At the HSE06 hybrid DFT level, Pt at the Ga position (PtGa) in α-GaN (charge +2, spin 1/2, about Cs symmetry, nucleus: Ga with 4 N at 1.93 to 2.02 Å, 3.27 Å from the atom with the most spin, mean of 2 alike) shows a ⁶⁹Ga quadrupole coupling constant of 24.7 MHz, a quadrupolar asymmetry parameter ηQ of 0.17, a net unpaired spin inside the atomic Voronoi polyhedron of 0.004 electrons, a Ns↑ − Ns↓ in the atom's PAW sphere of 0.001 electrons, a p-projected spin magnetization within the atom's PAW sphere of 0.004 electrons and a d-orbital spin population in the atom's PAW sphere of 0.001 electrons.

According to DD-PBE0 on HSE06 geometries, Re at the Ga position (ReGa) in β-Ga2O3 [No. 12] (charge +2, spin 1, on the Ga site with 6 O at a mean 2.00 Å, about C1 symmetry, nucleus: Ga with 4 O at 1.82 to 1.87 Å, 3.4 Å from the atom with the most spin) has a ⁶⁹Ga quadrupole coupling constant of 20.8 MHz and a net unpaired spin inside the atomic Voronoi polyhedron of 0.006 electrons.